Formula; System; Functional; Remark; Result
β-Ga₂O₃; S_O–V_O pair, on O bonded to 3 Ga at 1.91 Å on average and O bonded to 3 Ga at 1.91 Å on average, magnetization 0 μB per cell at charge +2 and 1 μB per cell at charge +1, not the lowest-energy form at charge +2; r2SCAN + one-dimensional multiphonon theory with HSE06 coupling; "one charge is never the lowest (negative U); one vibration describes it poorly; the host also self-traps holes; the repulsion is overstated; such values missed their lab check badly, and real capture can be far faster"; direct multiphonon capture cross-section at 300 K (hole capture at charge +1) 2.3e-23 cm²
amorphous In-Ga-Zn oxide (In:Ga:Zn = 2:1:2); "metal with a share of the trapped electrons at interstitial H (charge -1; with two electrons trapped on metals)"; LAK on r2SCAN geometries; "such values missed their lab check; a learned potential made the glass; some sites may ionize in a larger cell; most sites include a lasting rearrangement of the glass; most sites are probably less stable than at charge +1"; "size of the quadrupole coupling C_Q of ⁷¹Ga (mean over 4 sites where that is Ga) 16.0 MHz; size of the quadrupole coupling C_Q of ⁷¹Ga (lowest of 4 sites where that is Ga) 8.6 MHz; size of the quadrupole coupling C_Q of ⁷¹Ga (highest of 4 sites where that is Ga) 22.1 MHz; scatter (1σ) of the size of the quadrupole coupling C_Q of ⁷¹Ga (over 4 sites where that is Ga) 6.6 MHz"
SiClI₂* → SiI₂* + Cl* on C49 TiSi₂(021) (Si-terminated, a < c < b setting); -; harmonic transition-state theory on rev-vdW-DF2; "this method missed its lab check on barriers; the surface itself rearranges; an adsorbate has partly split"; "log10 of the forward rate constant in s⁻¹ (200 °C) 7.4; log10 of the forward rate constant in s⁻¹ (300 °C) 8.4; log10 of the forward rate constant in s⁻¹ (400 °C) 9.1"
2-atom Cu cluster on CH₃-covered Si(111) with full coverage of one CH₃ on each top-layer Si atom; lowest-energy structure found, unreacted with the surface; r2SCAN+rVV10; "this method missed its lab check; an atom lies within the surface; may include a change of the surface itself; the lowest form lies wholly beneath the top layer; a much lower form may have been missed; the flat form isn't level"; "binding energy per atom against isolated adatoms (positive if bound) 0.03 eV; energy to detach one atom as an isolated adatom 0.05 eV; energy per atom relative to the bulk metal 1.85 eV; binding energy per atom against free atoms (positive if bound) 2.29 eV"